Simulation summary

When Br_S (site 2 of 2) in Nb2BiSbS4 (P-3m1, No. 164) (1 in 16) is calculated with PBEsol (remark: doubtful), the density of states within about 0.4 eV of the Fermi level is 0.279 states/eV per atom.
When V substituting for Ti in TiTaC (Imma) (1 in 8) is calculated with r2SCAN (remark: doubtful: the average over energy may be far from the value at the Fermi level itself, and can even change the other way), the density of states within about 0.4 eV of the Fermi level is 0.536 states/eV per atom.
We ran LAK on neutral Ta_Sn in PbSnTa6 (Pm-3, No. 200) (32-atom cell) (remark: doubtful: the average over energy may be far from the value at the Fermi level itself, and can even change the other way) and found that its density of states within about 0.4 eV of the Fermi level is 0.751 states/eV per atom.
We ran LDA on W substituting for Ti in TiNbC2 (R-3m) (1 in 7) and found that its density of states within about 0.4 eV of the Fermi level is 0.337 states/eV per atom.
We ran PBEsol on VTaTe5Se3 (P1, No. 1) and found that its density of states within about 0.4 eV of the Fermi level is 0.353 states/eV per atom, its spin polarisation near the Fermi level is -1.69 % and its largest spin moment on one atom is 0.556 μB.
We ran r2SCAN on Sn substituting for Al (next to 10 Al and 2 Mo) in MoAl5 (C2/c) (1 in 30) and found that its density of states within about 0.4 eV of the Fermi level is 0.269 states/eV per atom.
We ran GFN1-xTB (tight binding) on neutral Vac_Ge (site 3 of 5) in ordered Sn0.1Si0.4Ge0.5 (Cm, No. 8) (30-atom cell) and found that its density of states within about 0.4 eV of the Fermi level is 0.312 states/eV per atom.
When Sb_Bi in BiInIr (F-43m, No. 216) (1 in 8) is calculated with LDA, the density of states within about 0.4 eV of the Fermi level is 0.469 states/eV per atom.
We ran PBE on C15 Cu2Mg and found that its density of states within about 0.4 eV of the Fermi level is 0.380 states/eV per atom.
We ran PBE on Nb2LaKO6 (P4/mmm, No. 123) and found that its density of states within about 0.4 eV of the Fermi level is 0.314 states/eV per atom.
We ran PBEsol on LiLaSb2 (P4/nmm) (remark: doubtful) and found that its density of states within about 0.4 eV of the Fermi level is 0.251 states/eV per atom.
When a neutral N vacancy (site 1 of 2) in In4N2PSb (P1) (32-atom cell) is calculated with PBE, the density of states within about 0.4 eV of the Fermi level is 0.181 states/eV per atom.
When Al2B2PN3 (Pm, No. 6) is calculated with PBE+D3(BJ) (remark: doubtful), the density of states within about 0.4 eV of the Fermi level is 0.149 states/eV per atom.
We ran PBEsol on neutral Vac_Mo in MoNbGe4 (Pmc21, No. 26) (24-atom cell) and found that its density of states within about 0.4 eV of the Fermi level is 0.432 states/eV per atom.
We ran r2SCAN on N_O (site 4 of 4) in IrRu3O8 (P2/m, No. 10) (3.12% N) and found that its density of states within about 0.4 eV of the Fermi level is 0.486 states/eV per atom.
When HfTiC2 (P4/mmm) is calculated with PBE, the density of states within about 0.4 eV of the Fermi level is 0.150 states/eV per atom.
When Zr_Hf (next to 2 C and 4 N) in Hf4CN3 (Pm-3m, No. 221) (1 in 16) is calculated with r2SCAN, the density of states within about 0.4 eV of the Fermi level is 0.269 states/eV per atom.
We ran PBEsol on neutral Vac_Mo in MoWTaN3 (P3m1, No. 156) (24-atom cell) and found that its density of states within about 0.4 eV of the Fermi level is 0.277 states/eV per atom.
When iron(III) iodide (P-31m, No. 162) is calculated with rev-vdW-DF2, the density of states within about 0.4 eV of the Fermi level is 0.859 states/eV per atom, the spin polarisation near the Fermi level is -54.39 % and the largest spin moment on one atom is 1.056 μB.
When VNbTa2N4 (P3m1, No. 156) is calculated with PBEsol, the density of states within about 0.4 eV of the Fermi level is 0.283 states/eV per atom.
We ran revTPSS on a neutral Mo-on-Hf antisite (3-fold site) in HfMoCN (P3) (36-atom cell) and found that its density of states within about 0.4 eV of the Fermi level is 0.280 states/eV per atom.
We ran RPBE on I_S in a sheet of tantalum disulfide (1 in 24) and found that its density of states within about 0.4 eV of the Fermi level is 0.529 states/eV per atom.
We ran PBEsol on WZrO4 (Pc, No. 7) and found that its density of states within about 0.4 eV of the Fermi level is 0.353 states/eV per atom.
We ran LAK on a neutral Mo vacancy in HfZrMo4 (F-43m) (24-atom cell) and found that its density of states within about 0.4 eV of the Fermi level is 0.722 states/eV per atom.
When NiMoP (P-62m, No. 189) is calculated with r2SCAN, the density of states within about 0.4 eV of the Fermi level is 0.622 states/eV per atom.
We ran PBEsol on SnGe2WO8 (Cmm2, No. 35) and found that its density of states within about 0.4 eV of the Fermi level is 0.237 states/eV per atom.
When a neutral Si vacancy (site 3 of 5) in Si5C (C2/m) (24-atom cell) is calculated with PBE, the density of states within about 0.4 eV of the Fermi level is 0.225 states/eV per atom.
When neutral La_Ga in Al2GaLa2As (Imm2, No. 44) (30-atom cell) is calculated with PW91, the density of states within about 0.4 eV of the Fermi level is 0.448 states/eV per atom.
We ran r2SCAN on neutral Vac_Ge (site 6 of 11) in Ge11C (P3m1, No. 156) (36-atom cell) and found that its density of states within about 0.4 eV of the Fermi level is 0.228 states/eV per atom.
When neutral Vac_Ta (site 2 of 3) in Al2Ta3TiC2 (P3m1, No. 156) (32-atom cell) is calculated with r2SCAN, the density of states within about 0.4 eV of the Fermi level is 0.333 states/eV per atom.
We ran PBEsol on anti-rutile dititanium nitride and found that its density of states within about 0.4 eV of the Fermi level is 0.517 states/eV per atom.
When NiPdGe (P4/nmm, No. 129) is calculated with PBE, the density of states within about 0.4 eV of the Fermi level is 0.207 states/eV per atom.